{"formula": "Ti5Si3 thermal ALD with alternating TiCl4 and SiH3CH3 pulses, TiCl4 first, on Ti5Si3(0001) with mixed Si–Ti termination", "case": "doses: 10 Pa for 2 s then 100 Pa for 10 s, with 5 s purges", "xc": "a mean-field microkinetic model on rev-vdW-DF2 (worse than guessing on published processes)", "remark": "this model missed its lab check; saturation is unsure, as dense layers rebuild the surface; no growth of Ti5Si3; that may be false, as this functional puts deposition too far uphill", "net Si growth per cycle (100 °C) [atoms/nm²]": 0.00, "net Ti growth per cycle (100 °C) [atoms/nm²]": 0.00}
{"formula": "three-step thermal ALD process for TiSi2 with a TiBr4 dose, a Si2Cl6 dose and a H2 dose, in that order, on Si/Ti-terminated C54-TiSi2(131) (cell axes a < b < c)", "case": "doses: 10 Pa for 2 s then 100 Pa for 10 s then 100 Pa for 10 s, with 5 s purges", "xc": "a mean-field microkinetic model on rev-vdW-DF2 (worse than guessing on published processes)", "remark": "this model missed its lab check; depends on steps whose barriers are unknown; no growth of TiSi2; that may be false, as this functional puts deposition too far uphill", "net Si growth per cycle (200 °C) [atoms/nm²]": 0.00, "net Ti growth per cycle (200 °C) [atoms/nm²]": 0.00, "net Si growth per cycle (300 °C) [atoms/nm²]": 0.00, "net Ti growth per cycle (300 °C) [atoms/nm²]": 0.00, "net Si growth per cycle (400 °C) [atoms/nm²]": -0.076, "net Ti growth per cycle (400 °C) [atoms/nm²]": -0.038}